Simulation summary

| Compound | Symmetry | Theory | Result |
|---|---|---|---|
| FePtGaO6 | P-31c, No. 163 | r2SCAN+U | electrons per atom (filled shells, Fe 3d) 5.6; band centre from the valence band top (filled shells, Fe 3d) -6.00 eV; electrons per atom (filled shells, Pt 5d) 7.2; band centre from the valence band top (filled shells, Pt 5d) -4.77 eV; electrons per atom (filled shells, Ga 4s) 0.5; band centre from the valence band top (filled shells, Ga 4s) -5.89 eV |
| GdScBr6 | C2 | r2SCAN+rVV10 | magnetisation 0.31 T |
| Cs6InAs3 | P2_1/m, No. 11 | r2SCAN+rVV10 | electrons per atom (filled shells, Cs 5p) 5.9; band centre from the valence band top (filled shells, Cs 5p) -9.74 eV; electrons per atom (filled shells, In 5s) 1.1; band centre from the valence band top (filled shells, In 5s) -5.24 eV; electrons per atom (filled shells, In 5p) 1.9; electrons per atom (filled shells, As 4s) 1.7 |
| Nd5Fe2B6 | R-3m, No. 166 | r²SCAN | shear modulus 60.7 GPa; Young's modulus 144 GPa; Poisson ratio 0.19; density 6.96 g/cm³; hydrostatic bulk modulus 68.7 GPa; universal anisotropy index 1.3 |